Calculated properties

unsupported 6-cation-layer (001) slab cleaved from ferroelectric o-Hf0.5Zr0.5O2 (Pca21), polar axis c, Hf and Zr in alternate planes, at -1.5% biaxial strain, bare, faces named by its polarization as cut by LDA on r2SCAN+rVV10 geometries (remark: not checked against measurements; the film left that phase as it relaxed, and what it became depends on the search) → excess energy per surface area (mean of both faces, relative to the equally strained crystal) 1.725 J/m², energy relative to the bulk monoclinic (P21/c) phase without strain 501.8 meV per cation, vacuum level at the polarization's positive face minus that at its negative face 0.00 eV
unsupported (111) nanosheet comprising 5 cationic layers of orthorhombic Pbcn-HfO2, Miller indices referred to a 4.9 × 5.7 × 5.2 Å cell, under -3% biaxial strain, clean surfaces by LDA on r2SCAN+rVV10 geometries (remark: not checked against measurements; the film left that phase as it relaxed, and what it became depends on the search) → excess energy per surface area (mean of both faces, relative to the equally strained crystal) 1.135 J/m², energy relative to the bulk monoclinic (P21/c) phase without strain 534.0 meV per cation, magnitude of the difference between its faces' vacuum levels 0.00 eV
a free-standing (001) film of 6 cation layers cut from polar orthorhombic (Pca21) ZrO2, polar axis c, with 3 H2O taken up on each face per 27 Å² cell, faces named by its polarization as cut by LDA on r2SCAN+rVV10 geometries (remark: not checked against measurements; the film left that phase as it relaxed, and what it became depends on the search) → excess energy per surface area (mean of both faces, relative to the crystal and free H2O at 0 K) -1.115 J/m², energy relative to the bulk monoclinic (P21/c) phase and free H2O at 0 K -269.6 meV per cation
a free-standing (0001) film of 5 cation layers cut from wurtzite (P63mc) AlN, bare, faces named by its polarization as cut by r2SCAN on r2SCAN+rVV10 geometries (remark: not checked against measurements; the film left that phase as it relaxed, and what it became depends on the search) → excess energy per surface area (mean of both faces, relative to the crystal) 2.733 J/m², energy relative to the bulk wurtzite (P63mc) phase 568.5 meV per cation, vacuum level at the polarization's positive face minus that at its negative face -0.04 eV